{"compound": "C2H6* → 2 CH3* on Rh(100)", "method": "rev-vdW-DF2", "transition-state C–C bond length for the bond being broken [angstrom]": 1.90, "magnitude of the TS imaginary frequency with the slab atoms held fixed [1/cm]": 593, "net QTAIM charge on the adsorbate in the transition state [e]": -0.04, "ZPE correction to the forward barrier [eV]": -0.17}
{"compound": "C2H4* → 2 CH2* on Hf/N-terminated HfN(100)", "method": "rev-vdW-DF2", "transition-state C–C bond length for the bond being broken [angstrom]": 2.32, "magnitude of the TS imaginary frequency with the slab atoms held fixed [1/cm]": 440, "net QTAIM charge on the adsorbate in the transition state [e]": -1.41, "ZPE correction to the forward barrier [eV]": -0.10}
{"compound": "CH3C(O)2CHC(C)O* dissociation into CH3C(O)2CHCO* and C* on Ir(100)", "method": "rev-vdW-DF2", "transition-state C–C bond length for the bond being broken [angstrom]": 2.24, "magnitude of the TS imaginary frequency with the slab atoms held fixed [1/cm]": 336, "net QTAIM charge on the adsorbate in the transition state [e]": -1.30, "ZPE correction to the forward barrier [eV]": -0.08}
{"compound": "elementary step CC(O)O* → CO2* + C* over Ru(10-15) in the presence of 14.8 preadsorbed O* per nm²", "system": "1.35 nm² cell", "method": "rev-vdW-DF2", "remark": "the layer rearranges into a higher form than its reference, and a lower one may exist; the search may have missed a lower arrangement of the layer", "transition-state C–C bond length for the bond being broken [angstrom]": 2.09, "magnitude of the TS imaginary frequency with the slab atoms held fixed [1/cm]": 458, "net QTAIM charge on the adsorbate in the transition state [e]": -0.82, "ZPE correction to the forward barrier [eV]": -0.06}